Simulation summary

formula	space group	system	functional	result
BaZr₆Pb	Cmcm, no. 63	-	PBEsol	theoretical density 7.07 g cm⁻³; decomposition energy (negative if stable) 55 meV per atom; total density of states (TDOS) at EF 1.05 per eV per atom
(001)-oriented NaCa₃AlAs₂Se₂ surface	P2/m, no. 10	-	r2SCAN+rVV10	ionization potential 3.1 eV
LaPrNi8Ru2	Pmm2	-	r²SCAN	theoretical density 8.91 g cm⁻³; decomposition energy (negative if stable) 99 meV per atom; total density of states (TDOS) at EF 0.87 per eV per atom
Ti₆C₅Sb	P6₃/mmc, no. 194	-	r²SCAN	V/N 12 Å3/atom
K₂NaSbO₄	P2/c, no. 13	-	r²SCAN	E_f -1.7 eV atom⁻¹
Lu2HfSnS6	C2/m	elements: Lu and Sn	r2SCAN+rVV10	formation energy E_f of the most favorable Lu–Sn swap defect 0.54 eV
RbGa3Te4	P2/m	-	r2SCAN+rVV10	shear modulus 9 GPa; tensile modulus 23 GPa
Pt₅Ga₃	Pmma, no. 51	-	r²SCAN	bulk modulus K 189 GPa
RbGaH₃	P6̄2m, no. 189	-	r²SCAN	theoretical density 2.66 g cm⁻³; decomposition energy (negative if stable) -3 meV per atom; E_coh 2.40 eV atom⁻¹
TlAl₇Cr₇GeSb₈O₄₈	Cmm2, no. 35	-	r2SCAN+U	V/N 10 Å3/atom
K₂SbAs	P2₁/c, no. 14	-	HSE06	calculated energy gap 1.3 eV
(100)-oriented Ti₃NbC₄ surface	Pm3̄m, no. 221	-	the study of adsorption in HSE06 (starting from r2SCAN's structures)	Ead of H using HSE06 -0.35 eV
Mg₂HfO₄	P4₁22, no. 91	-	r2SCAN+rVV10	E_f -3.3 eV atom⁻¹
SrCa₂SnTe₄	P4/mmm, no. 123	-	the study of doping limits (r2SCAN+rVV10, against HSE06's band edges)	n-type doping limit below the conduction band minimum 0.64 eV
(112)-oriented Pt₃Ga₂Si₄ surface	P4/mbm, no. 127	-	r²SCAN	γ_surf 1.0 J/m²
NaSrSb	P-62m	-	r2SCAN+rVV10	theoretical density 4.09 g cm⁻³; decomposition energy (negative if stable) -79 meV per atom; E_coh 2.99 eV atom⁻¹
LiMg₂AgAs₂	I4̄2d, no. 122	-	HSE06	calculated Eg (direct) 1.36 eV; calculated Eg^SOC 1.28 eV
Ni₇RhCu₇Zn₁₃Ge₄	P4mm, no. 99	-	r2SCAN+rVV10	net spin moment 0.0 μB/atom
CsPd₃Se₃	Fmmm, no. 69	-	r²SCAN	E_f -0.6 eV atom⁻¹
GeTa₂Te₄	Pnnm, no. 58	-	r2SCAN+rVV10	V/N 26 Å3/atom
SrC₂-II	-	-	HSE06	calculated Eg (direct) 3.83 eV
(011̄2)-oriented Ni₂Al₂Si surface	P3̄m1, no. 164	without spin polarization	r²SCAN	work function 4.9 eV
ScHBr₂	P6₃/mmc, no. 194	-	r²SCAN	calculated Eg (direct) 3.08 eV
CsTa3Se3	P63/m	-	r²SCAN	theoretical density 7.72 g cm⁻³; decomposition energy (negative if stable) 189 meV per atom; E_coh 5.32 eV atom⁻¹; total density of states (TDOS) at EF 0.04 per eV per atom